Simulation summary

r²SCAN run on Zn4B6O12Se (space group No. 217), (100) facet, a half-occupied layer of B termination above 2 Zn, from the bulk band edges finished: EA = 2.6 eV
r²SCAN run on Y4Mg3Ru2 (space group P2/m), (100) surface, ending in half a plane of Mg over Y finished: mean in-plane tensile surface stress = 1.4 N/m
r²SCAN run on Zr3Ti2Ga3 (space group No. 193), (0001) facet, Zr3Ga3 termination above 2 Ti and, on the other side, 2 Ti termination above Zr3Ga3 finished: mean surface energy γ = 1.84 J/m^2, average of the principal surface stresses (mean of both faces, tension positive) = 0.5 N/m
HSE06 run on GaCrSnO6 (space group P42nm), (110) surface, ending in O over 2 O, from the bulk band edges finished: EA = 5.6 eV
r2SCAN+rVV10 with HSE06 band edges run on La3Cu3Bi4 (space group No. 220), native bismuth interstitial finished: trap level E_t − E_v (0/+1) = 0.53 eV, trap depth E_c − E_t (0/+1) = 0.01 eV
HSE06 run on strontium tellurate (SrTeO4) (space group No. 60), native oxygen interstitial (remark: further charges may be stable) finished: trap level E_t − E_v (0/+1) = 1.84 eV, trap depth E_c − E_t (0/+1) = 2.48 eV, trap level E_t − E_v (−1/0) = 3.18 eV, trap depth E_c − E_t (−1/0) = 1.14 eV, trap level E_t − E_v (−2/−1) = 3.18 eV, trap depth E_c − E_t (−2/−1) = 1.14 eV
r2SCAN with HSE06 band edges run on calcium scandium oxide (CaSc2O4) (space group No. 63), native oxygen interstitial finished: ZPL of the conduction-band-to-defect transition (initial charge state +1) = 3.77 eV, Franck–Condon shift for electron capture at charge +1 = 1.18 eV, PL band maximum ħω_max for radiative capture of a CBM electron in charge state +1 = 2.59 eV, emission FWHM at 300 K for electron capture in charge state +1 = 0.67 eV
HSE06 run on CuInSnSe4 (space group No. 82), (001) facet, Sn termination above 2 Se, from the bulk band edges finished: IP = 5.0 eV
r²SCAN run on YCu2O4 (space group No. 88), (211) facet, Cu termination above O, from the bulk band edges finished: EA = 4.8 eV
r²SCAN run on CaMn2P2 (space group No. 164), (10-11) facet, Mn termination above P finished: γ_surf = 0.8 J/m^2
r²SCAN run on YPtIn (space group No. 189), (0001) facet, Pt2In3 termination above Y3Pt and, on the other side, Y3Pt termination above Pt2In3 finished: mean surface energy γ = 1.39 J/m^2, average of the principal surface stresses (mean of both faces, tension positive) = 1.1 N/m
HSE06 run on LiMg4Os2H13 (space group No. 194), lithium-site zinc finished: trap level E_t − E_v (−1/+1) = 3.52 eV, trap depth E_c − E_t (−1/+1) = 1.07 eV
HSE06 run on Ag0.633Cu0.367GaO2 (space group No. 166), random substitutional alloy finished: computed E_g (with SOC) = 2.07 eV, smallest vertical energy gap at the Brillouin-zone points calculated = 4.30 eV, computed band gap bowing parameter = 0.51 eV
HSE06 run on Rb3PdH5 (space group No. 127), native hydrogen interstitial (remark: further charges may be stable) finished: trap level E_t − E_v (−1/+1) = 2.46 eV, trap depth E_c − E_t (−1/+1) = 1.34 eV
r²SCAN run on pyrochlore gadolinium ruthenate, (110) facet, a half-occupied layer of O termination above a half-occupied layer of GdRu, a half-occupied layer of O and GdRuO3 finished: μ_loc (topmost Ru atoms) = 1.09 μB, μ_loc (topmost Gd atoms) = 6.79 μB
r²SCAN run on BaCaSi (space group No. 62), (101) facet, Ba termination above Si, Ba and Ca finished: mean in-plane tensile surface stress = 0.3 N/m
r2SCAN+rVV10 run on zinc-blende CdTe (space group F-43m), (100) surface, ending in half a plane of Cd over Te finished: mean in-plane tensile surface stress = 0.1 N/m
r2SCAN+rVV10 run on Ba3GdInS6 (space group No. 167), (11-20) facet, 2 Ba termination above 2 S finished: γ_surf = 0.6 J/m^2
r2SCAN with HSE06 band edges run on ordered Mg0.5Cd0.5SiP2 (space group No. 82), silicon antisite on the magnesium site finished: N_unpaired (q = +2) = 0.00, N_unpaired (q = +1) = 1, N_unpaired (q = 0) = 0.00
r2SCAN+rVV10 with HSE06 band edges run on AlSiSe3 (space group P-31m), Sb on Se's site finished: trap level E_t − E_v (0/+1) = 1.13 eV, trap depth E_c − E_t (0/+1) = 1.38 eV, trap level E_t − E_v (−1/0) = 1.53 eV, trap depth E_c − E_t (−1/0) = 0.98 eV
r2SCAN with HSE06 band edges run on 15R-zinc monosulfide, sulfur-site oxygen, 3a site at x = 0, y = 0, z = 0.58, growth conditions giving the lowest defect formation energy finished: E_f(q = 0, E_F = E_VBM) = 0.63 eV, E_f(q = -1, E_F = E_VBM) = 4.25 eV, E_f(q = -2, E_F = E_VBM) = 7.88 eV
r2SCAN+rVV10 run on Sb2TeS2 (space group R3m) finished: computed electronic band gap of a single layer = 1.13 eV, computed smallest direct gap of the isolated layer = 1.24 eV
r2SCAN+rVV10 with HSE06 band edges run on KLaTe2 (space group No. 166), hydrogen interstitial finished: trap level E_t − E_v (−1/+1) = 0.99 eV, trap depth E_c − E_t (−1/+1) = 1.22 eV
r²SCAN run on alpha-quartz germanium(IV) oxide (space group No. 152), germanium-site magnesium (remark: the host may rearrange around Mg_Ge(0)) finished: trap level E_t − E_v (−1/0) = 1.19 eV
r2SCAN+rVV10 with HSE06 band edges run on Cd4TeSe3 (space group R3m), interstitial Se, in the growth that favours it most (remark: further charges may be stable) finished: defect formation energy E^f for a mid-gap Fermi level = 1.82 eV
r2SCAN with HSE06 band edges run on MgGaF5 (space group No. 20), gallium-site tin, at the chemical potential limit most favorable to the defect finished: E_f(q = +1, E_F = E_VBM) = -4.39 eV, E_f(q = 0, E_F = E_VBM) = 1.74 eV, E_f(q = -1, E_F = E_VBM) = 8.07 eV
HSE06 run on ordered CuIn0.5Al0.5Se1.5S0.5 (space group No. 1), (01-1) facet, Cu termination above S, from the bulk band edges finished: IP = 5.8 eV
r2SCAN+rVV10 run on Cs3SmP2S8 (space group No. 14), (101) facet, Cs (out of CsS) termination above a half-occupied layer of S, S, S (out of CsS), S (out of CsS), 2 P (out of CsP2S), CsS (out of CsP2S), Cs (out of CsS), Sm, 2 S, Cs (out of CsS), 2 S, a half-occupied layer of S, S, S (out of CsS) and 2 S finished: γ_surf = 0.3 J/m^2
r2SCAN with HSE06 band edges run on ordered Mg0.25Zn0.75Se (space group No. 215), vacant selenium site finished: trap level E_t − E_v (0/+2) = 1.52 eV, trap depth E_c − E_t (0/+2) = 1.11 eV
r2SCAN+rVV10 run on anti-K2NiF4-type Ca4Bi2O, (001) facet, Ca termination above Bi, from the bulk band edges finished: IP = 3.9 eV
r2SCAN with HSE06 band edges run on ZnGa2GeN4 (space group No. 121), gallium antisite on the germanium site (remark: further charges may be stable) finished: trap level E_t − E_v (−1/0) = 0.43 eV, trap depth E_c − E_t (−1/0) = 2.56 eV
r2SCAN with HSE06 band edges run on alpha-yttrium sulfofluoride, fluorine antisite on the sulfur site, at the chemical potential limit most favorable to the defect finished: E_f(q = +1, E_F = E_VBM) = -1.63 eV, E_f(q = 0, E_F = E_VBM) = 0.63 eV